- RuAl(110) (clean surface), surface Al atom (bonded to 6 Ru and 4 Al, and to Si of the adsorbate; 0.1 Å below the adsorbate-free surface's top heavy atom) beside reacted SiMeCl3 (split into CH3Si (on Al and Ru) and 3 × Cl (on Al and Ru)), 1.00 nm⁻² coverage: r2SCAN+rVV10 (remark: other products may be lower) shortest bond length Al-Ru 2.53 Å, longest bond length Al-Ru 2.60 Å, shortest bond length Al-Al 2.90 Å, longest bond length Al-Al 2.98 Å, bond length Al-Si (to the adsorbate) 2.65 Å